DFT results

ZnS0.25Se0.375Te0.375/Zn0.3125Cd0.1875Mg0.5Se on CdS(001) by HSE06 with spin–orbit coupling -> ΔEc (Zn0.3125Cd0.1875Mg0.5Se relative to ZnS0.25Se0.375Te0.375) -0.0884 eV, ΔEv (ZnS0.25Se0.375Te0.375 relative to Zn0.3125Cd0.1875Mg0.5Se) 0.909 eV, theoretical band gap of ZnS0.25Se0.375Te0.375 1.81 eV, theoretical band gap of Zn0.3125Cd0.1875Mg0.5Se 2.63 eV
InxGa1−xAs (x = 0.5625)/In0.25Al0.25Ga0.5As0.875P0.125, (001) orientation, at the in-plane lattice constant of In0.25Al0.75As by HSE06 with spin–orbit coupling -> ΔEc (In0.25Al0.25Ga0.5As0.875P0.125 relative to In0.5625Ga0.4375As) 0.485 eV, ΔEv (In0.5625Ga0.4375As relative to In0.25Al0.25Ga0.5As0.875P0.125) 0.264 eV, theoretical band gap of In0.5625Ga0.4375As 0.644 eV, theoretical band gap of In0.25Al0.25Ga0.5As0.875P0.125 1.39 eV
In0.75Ga0.25As/In0.4375Al0.0625Ga0.5As0.875Sb0.125 on InP(001) by HSE06 with spin–orbit coupling -> ΔEc (In0.4375Al0.0625Ga0.5As0.875Sb0.125 relative to In0.75Ga0.25As) 0.207 eV, ΔEv (In0.75Ga0.25As relative to In0.4375Al0.0625Ga0.5As0.875Sb0.125) -0.0704 eV, theoretical band gap of In0.75Ga0.25As 0.448 eV, theoretical band gap of In0.4375Al0.0625Ga0.5As0.875Sb0.125 0.585 eV
Al0.75Ga0.25P0.25Sb0.75/GaSb on GaSb(001) by HSE06 with spin–orbit coupling -> ΔEc (GaSb relative to Al0.75Ga0.25P0.25Sb0.75) -0.142 eV, ΔEv (Al0.75Ga0.25P0.25Sb0.75 relative to GaSb) -0.390 eV, theoretical band gap of Al0.75Ga0.25P0.25Sb0.75 1.12 eV, theoretical band gap of GaSb 0.589 eV
InxGa1−xSb (x = 0.25)/InxAl1−xSb (x = 0.0625), (001) orientation, at the in-plane lattice constant of InAs by HSE06 with spin–orbit coupling -> ΔEc (In0.0625Al0.9375Sb relative to In0.25Ga0.75Sb) 0.495 eV, ΔEv (In0.25Ga0.75Sb relative to In0.0625Al0.9375Sb) 0.459 eV, theoretical band gap of In0.25Ga0.75Sb 0.411 eV, theoretical band gap of In0.0625Al0.9375Sb 1.37 eV
GaP/AlAs1−xPx (x = 0.5), (001) orientation, at the in-plane lattice constant of AlP by HSE06 with spin–orbit coupling -> ΔEc (AlAs0.5P0.5 relative to GaP) -0.490 eV, ΔEv (GaP relative to AlAs0.5P0.5) 0.241 eV, theoretical band gap of GaP 2.15 eV, theoretical band gap of AlAs0.5P0.5 1.90 eV
Al0.125Ga0.875As0.5625Sb0.4375/InxAl1−xP (x = 0.75), (001) orientation, at the in-plane lattice constant of InP by HSE06 with spin–orbit coupling -> ΔEc (In0.75Al0.25P relative to Al0.125Ga0.875As0.5625Sb0.4375) 0.115 eV, ΔEv (Al0.125Ga0.875As0.5625Sb0.4375 relative to In0.75Al0.25P) 0.800 eV, theoretical band gap of Al0.125Ga0.875As0.5625Sb0.4375 0.843 eV, theoretical band gap of In0.75Al0.25P 1.76 eV
GaAs/Al0.9375Ga0.0625As0.8125P0.1875, (001) orientation, at the in-plane lattice constant of GaAs by HSE06 with spin–orbit coupling -> ΔEc (Al0.9375Ga0.0625As0.8125P0.1875 relative to GaAs) 0.0323 eV, ΔEv (GaAs relative to Al0.9375Ga0.0625As0.8125P0.1875) 0.625 eV, theoretical band gap of GaAs 1.30 eV, theoretical band gap of Al0.9375Ga0.0625As0.8125P0.1875 1.96 eV
GaAs/Al0.9375Ga0.0625As on GaAs(001) by HSE06 with spin–orbit coupling -> ΔEc (Al0.9375Ga0.0625As relative to GaAs) 0.118 eV, ΔEv (GaAs relative to Al0.9375Ga0.0625As) 0.546 eV, theoretical band gap of GaAs 1.30 eV, theoretical band gap of Al0.9375Ga0.0625As 1.97 eV
InxGa1−xAs (x = 0.25)/Al0.375Ga0.625As0.75Sb0.25, (001) orientation, at the in-plane lattice constant of GaAs by HSE06 with spin–orbit coupling -> ΔEc (Al0.375Ga0.625As0.75Sb0.25 relative to In0.25Ga0.75As) 0.574 eV, ΔEv (In0.25Ga0.75As relative to Al0.375Ga0.625As0.75Sb0.25) -0.112 eV, theoretical band gap of In0.25Ga0.75As 0.950 eV, theoretical band gap of Al0.375Ga0.625As0.75Sb0.25 1.41 eV
Al0.3125Ga0.6875As0.8125P0.1875/InxAl1−xP (x = 0.25), (001) orientation, at the in-plane lattice constant of In0.25Al0.75P by HSE06 with spin–orbit coupling -> ΔEc (In0.25Al0.75P relative to Al0.3125Ga0.6875As0.8125P0.1875) -0.390 eV, ΔEv (Al0.3125Ga0.6875As0.8125P0.1875 relative to In0.25Al0.75P) 0.704 eV, theoretical band gap of Al0.3125Ga0.6875As0.8125P0.1875 1.88 eV, theoretical band gap of In0.25Al0.75P 2.20 eV
In0.5625Ga0.4375As/In0.75Al0.0625Ga0.1875As on In0.625Al0.375As(001) by HSE06 with spin–orbit coupling -> ΔEc (In0.75Al0.0625Ga0.1875As relative to In0.5625Ga0.4375As) -0.0110 eV, ΔEv (In0.5625Ga0.4375As relative to In0.75Al0.0625Ga0.1875As) 0.0165 eV, theoretical band gap of In0.5625Ga0.4375As 0.540 eV, theoretical band gap of In0.75Al0.0625Ga0.1875As 0.546 eV
GaAs1−xSbx (x = 0.6875)/InxGa1−xAs (x = 0.875), (001) orientation, at the in-plane lattice constant of InP by HSE06 with spin–orbit coupling -> ΔEc (In0.875Ga0.125As relative to GaAs0.3125Sb0.6875) -0.735 eV, ΔEv (GaAs0.3125Sb0.6875 relative to In0.875Ga0.125As) 0.452 eV, theoretical band gap of GaAs0.3125Sb0.6875 0.652 eV, theoretical band gap of In0.875Ga0.125As 0.369 eV
In0.5Al0.5As0.875P0.125/In0.5Ga0.5As on In0.9375Ga0.0625P(001) by HSE06 with spin–orbit coupling -> ΔEc (In0.5Ga0.5As relative to In0.5Al0.5As0.875P0.125) -0.540 eV, ΔEv (In0.5Al0.5As0.875P0.125 relative to In0.5Ga0.5As) -0.327 eV, theoretical band gap of In0.5Al0.5As0.875P0.125 1.55 eV, theoretical band gap of In0.5Ga0.5As 0.687 eV
In0.4375Al0.1875Ga0.375As/InxGa1−xP (x = 0.9375), (001) orientation, at the in-plane lattice constant of GaAs by HSE06 with spin–orbit coupling -> ΔEc (In0.9375Ga0.0625P relative to In0.4375Al0.1875Ga0.375As) -0.000887 eV, ΔEv (In0.4375Al0.1875Ga0.375As relative to In0.9375Ga0.0625P) 0.382 eV, theoretical band gap of In0.4375Al0.1875Ga0.375As 1.07 eV, theoretical band gap of In0.9375Ga0.0625P 1.45 eV
Si1−xGex (x = 0.21875)/Si1−xGex (x = 0.53125), (001) orientation, at the in-plane lattice constant of Si by HSE06 with spin–orbit coupling -> ΔEc (Si0.46875Ge0.53125 relative to Si0.78125Ge0.21875) 0.125 eV, ΔEv (Si0.78125Ge0.21875 relative to Si0.46875Ge0.53125) -0.322 eV, theoretical band gap of Si0.78125Ge0.21875 0.956 eV, theoretical band gap of Si0.46875Ge0.53125 0.758 eV